{"formula": "(0001)-oriented wurtzite-phase ZnO, surface-hydroxylated to 5.6 bridging OH groups/nm²", "case": "surface Zn atom (bonded to 3 O, and to F of the adsorbate; 1.4 Å below the adsorbate-free surface's top heavy atom) beside intact adsorbed MoF6, 0.92 nm⁻² coverage", "xc": "HSE06 ΔSCF on r²SCAN+rVV10 geometries", "remark": "its lab check passed, but had no case like this; the slab has an unscreened polarization field; partly dissociated, with a bond stretched by over 18%; the slab's own field lowers the top's lines by roughly 0.2 eV against the substrate's; its calibration, in a metal, may not carry over; a bond of the surface opens", "EB(Zn 2p3/2) (adsorbate-free surface E_vac = 0, calibrated to one experimental line) [eV]": 1024.04}